detailed balance with unit sticking on rev-vdW-DF2 predicts that Al(N(CH3)2)2Cl adsorbed on Al/Cu-terminated θ-CuAl2(101) (remark: this method missed its lab check on binding energies) has a log10 of the desorption rate constant in s⁻¹ at 200 °C of -5.8, a log10 of the desorption rate constant in s⁻¹ at 300 °C of -1.4 and a log10 of the desorption rate constant in s⁻¹ at 400 °C of 1.7.

detailed balance with unit sticking on RPBE//rev-vdW-DF2 predicts that adsorbed Al(CH₃)Cl₂ on Al-terminated Ni₂Al₃(101̄1) (remark: the same calculation in rev-vdW-DF2 missed its lab check on binding energies) has a log10 of the desorption rate constant in s⁻¹ at 200 °C of 0.7, a log10 of the desorption rate constant in s⁻¹ at 300 °C of 3.5 and a log10 of the desorption rate constant in s⁻¹ at 400 °C of 5.4.